First-principles data

1. hydroxylated m-HfO2(-111) with terminal and bridging OH coverages of 2.3 and 2.3 nm⁻², F atom (bonded to Si, and to Hf of the surface; one of 2 alike) of intact adsorbed SiF4, θ = 0.76 nm⁻²: r²SCAN ΔSCF on r²SCAN+rVV10 geometries (remark: its lab check passed, but had no case like this) core-level F 1s binding energy (from the vacuum level of the adsorbate-free surface, calibrated to one measured line) 690.75 eV